α-cristobalite SiO2(101) surface with 4.9 single silanol groups per nm², loss peak (mostly the O-H stretch of hydrogen-bonded OH bonded to Si; the lower in wavenumber of 2 such) in the infrared difference spectrum (after less before, reacting groups only, field normal to the surface, 20 cm-1 line width) of the step O-Mo(NMe2)3* → O-MoH(NMe2)2* + MeN=CH2 (earlier: Mo(NMe2)4 binds at O-H and loses NMe2 as HNMe2), A_cell = 1.6 nm² | r²SCAN+rVV10 (remark: such values missed their lab check in r2SCAN+rVV10; the product may have lower forms) | harmonic vibrational frequency 3015 1/cm
β-Si3N4(0001) with surface densities of 6.0 nm⁻² for NH2 and 6.0 nm⁻² for NH, band of the Si-N stretch of NH2 bonded to Si (mixed with the motion of the slab's own bonds; the lower in wavenumber of 2 such; one mode per cell) at the reacting site after the step N-H* + Hf(NMe2)4 → N-Hf(NMe2)3* + HNMe2, A_cell = 1.5 nm² | DFT (PBEsol) (remark: such values missed their lab check in r2SCAN+rVV10; the product may have lower forms; less sure, as it couples to atoms that were held) | harmonic vibrational frequency 794 1/cm
bare (110)-oriented Mo, band of the bend of CH bonded to two C and two Mo (mixed with the bend of CH bonded to two C and Mo; skeletal bend at CH bonded to two C and two Mo; the highest in wavenumber of 3 such; one mode per cell) at the reacting site after the step aniline → NHPh* + H* (aniline dissociates at a bond to H), A_cell = 1.1 nm² | rev-vdW-DF2 (remark: such values missed their lab check in r2SCAN+rVV10; the product may have lower forms) | harmonic vibrational frequency 962 1/cm
bare Si(001)-2×1, gain peak (mostly the antisymmetric Ge-H stretch of GeH2 bonded to Ge) in the infrared difference spectrum (after less before, reacting groups only, field normal to the surface, 20 cm-1 line width) of the step Ge2H6(g) → Ge2H5* + H* (at the two atoms of one dimer (bare Ge and bare Ge)), A_cell = 2.4 nm² | r²SCAN+rVV10 (remark: the product may have lower forms) | harmonic vibrational frequency 2138 1/cm
hydroxylated monoclinic HfO2(-111), with 2.3 terminal OH and 2.3 bridging OH per nm², band of the Si-O stretch of O bonded to two Hf and Si (one mode per cell) at the reacting site after the step O-H* + SiMe3(NMe2) → O-SiMe3* + HNMe2, 1.3 nm² cell | r²SCAN+rVV10 (remark: such values missed their lab check in r2SCAN+rVV10; the product may have lower forms) | harmonic vibrational frequency 906 1/cm | harmonic wavenumber ν̃ of the deuterated analogue (D instead of H) 895 1/cm
amorphous Al2O3 with 7.2 OH per nm², band of the bend of OH bonded to Al (mixed with the antisymmetric Al-O stretch of OH bonded to three Al; the lower in wavenumber of 2 such; one mode per cell), 1.1 nm² cell | r²SCAN+rVV10 (remark: such values missed their lab check in r2SCAN+rVV10; one small patch, and a learned potential made the glass; less sure, as it couples to atoms that were held) | harmonic vibrational frequency 660 1/cm